r2SCAN run on BeGa2O4 (I-4), (110) surface plane finished: ionisation energy = 7.23 eV
HSE06 with spin-orbit coupling where it matters run on HgZn2SbI3 (Pmm2), carriers: both finished: electron effective mass = 0.22 m_e
r²SCAN+rVV10 run on Rb2BrCl5 (P21/m), (210) surface plane finished: E_surf = 0.22 J m⁻²
r²SCAN, with independent particles run on W3FeB3 (Cmcm) finished: thin-film extinction coefficient (k) at λ = 193 nm = 2.27, optical constant n of the film at a wavelength of 193 nm = 2.19, absorber thickness for OD = 3 at λ = 193 nm = 46 nm
r²SCAN, for the best-conducting or the mean polarisation run on TmPdSn (Pnma) (remark: above a zero of ε1 at 1.31 eV that is too damped to count) finished: E_pl of the lowest plasmon mode (best-conducting or average polarization) = 13.99 eV
r²SCANh, of the electrons alone, at long wavelengths run on KHI2 (R-3m) finished: n_max − n_min = 0.366, refr. index = 1.617
r²SCAN+U run on LaCu2O4 (Pmmm) finished: largest site-resolved magnetic moment = 0.64 Bohr magnetons, saturation magnetization = 0.00 T, energy of the lowest non-ferromagnetic order relative to the ferromagnetic state = -4 meV per magnetic atom
r²SCAN+rVV10 run on Hg3MoO4 (C2/c) (remark: without LO-TO splitting) finished: highest phonon wavenumber at q = 0 (without LO–TO splitting) = 885 cm^-1
r2SCAN run on tetragonal Mo5Si3 (I4/mcm), (101) surface finished: E_surf = 2.44 J m⁻²
r2SCAN run on Ba2N (R-3m), spin-orbit: if heavy finished: smallest principal value of the phonon-limited resistivity tensor at 300 K = 44.56 μΩ-cm, ratio of the largest to the smallest principal resistivity = 20.02, phonon-limited resistivity at 77 K from the Ziman formula (r2SCAN, including any spin-orbit correction) = 10.26 μΩ-cm, (1/ρ)(dρ/dT) of the phonon-limited resistivity at 300 K in r2SCAN with any SOC correction = 0.369 % per K, r2SCAN Drude scattering time τ of electrons at 300 K, including any SOC correction = 16.6 fs, ω_p (r2SCAN + SOC correction, if any) = 2.13 eV
r2SCAN run on Mg6GaO8 (Fm-3m) finished: density ρ = 3.87 g/cm3, energy relative to competing phases = 105 meV/atom, cohesive energy = 5.02 eV/atom, electronic DOS g(E_F) = 0.26 per eV per atom
r2SCAN run on Sr3Ca2Ge2N6 (C2/m), (001) surface finished: E_surf = 1.18 J m⁻²
r2SCAN run on TaWB2 (Pmc21) finished: density ρ = 14.89 g/cm3, energy relative to competing phases = 8 meV/atom, cohesive energy = 7.71 eV/atom, electronic DOS g(E_F) = 0.36 per eV per atom
r²SCAN+U run on Fe8O9 (P-1) finished: thermal-conductivity-weighted median phonon mean free path Λ_50 at 300 K (Boltzmann transport, r2SCAN with Hubbard U) = 29.9 nm, 4-phonon to total scattering rate ratio τ_4ph⁻¹/τ_tot⁻¹ for heat-carrying modes (phonon BTE, r2SCAN+U, 300 K) = 4.9 %, fraction of bulk lattice thermal conductivity retained at a grain size of 50 nm (300 K, r2SCAN+U) = 64 %
HSE06+D3 run on SeO2 (P42/mbc) finished: heat of formation = -0.66 eV/atom; vs lab value: formation enthalpy -225.4 kJ/mol (298 K)
r²SCAN+rVV10 run on ScTe2 (P-3m1) finished: density ρ = 5.50 g/cm3, cohesive energy = 4.12 eV/atom, electronic DOS g(E_F) = 0.599 per eV per atom
r²SCAN, on the structure from r²SCANh run on CdInGeSb3 (P21) finished: high-frequency dielectric constant calculated with r2SCAN = 13.66
r²SCAN+rVV10 run on Sn20Te9S30Cl20 (P1), (001) surface plane finished: E_surf = 0.14 J m⁻²
r2SCAN run on Ti2Ta3V3O16 (P-1) finished: heat of formation = -3.04 eV/atom
r2SCAN run on Ba2Fe4OS5 (P21) finished: modulus of elasticity in shear = 16 GPa, Young's modulus = 39 GPa
r²SCAN+rVV10 run on RbPbF3 (R3c), (10-14) surface plane finished: E_surf = 0.26 J m⁻²
r2SCAN run on Pt2Cu3 (P63/mmc) finished: heat of formation = -0.13 eV/atom
anisotropic Eliashberg theory in r²SCAN run on NiZnSi (P4/nmm) finished: anisotropic Eliashberg T_c (r2SCAN) = 1.2 K
r2SCAN run on RbMoBr4 (P21/c) finished: density ρ = 4.21 g/cm3, energy relative to competing phases = 28 meV/atom, cohesive energy = 3.16 eV/atom